1. diffusion of the pair of substitutional Co and a vacancy on Ru sites along the Σ3 (111)[1-10] symmetric tilt grain boundary in CsCl-type RuAl: r2SCAN (remark: not checked against measurements) segregation energy relative to the same defect in bulk RuAl (negative = favourable) -0.80 eV